crystal; space group; system; theory; result
monoclinic ZnGeAsP; Cc, monoclinic; -; r2SCANh; "high-frequency relative permittivity 10.76; lowest optical phonon frequency at Γ 87 cm-1; highest optical phonon frequency for q → 0 including the nonanalytic term 395 cm-1"
pyrite-type RhTe2; -; -; optB88-vdW; net magnetization 0.00 μB per atom
Pr8Ni4O17; C2; element: O; r2SCAN+U, harmonic; "lowest q = 0 optical phonon wavenumber at the r2SCAN+U level (negative for an unstable mode) 41 cm-1; r2SCAN+U maximum zone-center phonon frequency without the nonanalytic correction 647 cm-1; lowest phonon frequency at cell-doubling wave vectors (r2SCAN+U, negative if imaginary) 35 cm-1; lowest phonon frequency ω_min in r2SCAN+U (negative if imaginary, otherwise set to 0) 0 cm-1; maximum phonon frequency (r2SCAN+U) 660 cm-1; average phonon frequency (r2SCAN+U) 293 cm-1"
hexagonal GaSc2N; P63/mmc, hexagonal; -; DFT-PBEsol; bulk modulus B 117 GPa